{"compound": "full-Heusler Pd2MnSn(111)", "method": "r2SCAN", "surface energy [J/m2]": 1.34}
{"compound": "Fe-Co compound Fe7Co2", "space_group": "P-3m1, no. 164", "system": "(0001) facet", "method": "r2SCAN", "surface energy [J/m2]": 2.83}
{"compound": "lanthanum platinum silicide LaPt3Si", "space_group": "P4mm, no. 99", "system": "(110) facet", "method": "r2SCAN", "surface energy [J/m2]": 1.33}
{"compound": "Mn-Cu-Al compound MnCuAl2", "space_group": "I4/mmm, no. 139", "system": "(213) facet", "method": "r2SCAN", "surface energy [J/m2]": 1.41}
{"compound": "sodalite-type Ca4Al6O13(211)", "method": "r2SCAN", "remark": "may be polar", "surface energy [J/m2]": 1.79}
{"compound": "bismuth oxide Bi3O5", "space_group": "C2/m, no. 12", "system": "(11-1) facet", "method": "r2SCAN+rVV10", "surface energy [J/m2]": 0.51}
{"compound": "Ca(SH)2(011)", "space_group": "Pnnm, no. 58", "method": "r2SCAN", "surface energy [J/m2]": 0.34}
{"compound": "K2NHS2O6(111)", "space_group": "C2/c, no. 15", "method": "r2SCAN", "remark": "perhaps lowered by a distortion", "surface energy [J/m2]": 0.19}